DFT results

Within optB86b-vdW, In2SeS in P3m1, trigonal is found to have a volume per atom of 32 Å3/atom. zinc-blende GaN in F-43m, cubic was studied in DD-r2SCANH with spin-orbit coupling, where its lowest direct band-to-band transition energy minus band gap in DD-r2SCANH equals 0.00 eV. CaAl2Ge2 in P-3m1, trigonal was studied in DFT (r2SCAN), where its heat of formation equals -0.5 eV/atom. Zn3Ta2O8 in C2/c, monoclinic was studied in DFT (r2SCAN), where its shear modulus equals 46 GPa and its E equals 124 GPa.